First-principles data

| compound | space group | theory | result |
|---|---|---|---|
| Zn15Hf16OsO48 | P1, No. 1 | DFT (r2SCAN) | volume 12 Å³ per atom |
| Ba2SiH4 | Imm2, No. 44 | r2SCAN+rVV10 | net moment 0.0 μB per atom |
| TlCu16B15S32 | P-4, No. 81 | B3LYP | energy of formation -0.4 eV per atom |
| Sn3Se4 | R-3m, No. 166 | r2SCAN+rVV10 | shear modulus 14 GPa; Young's modulus 37 GPa |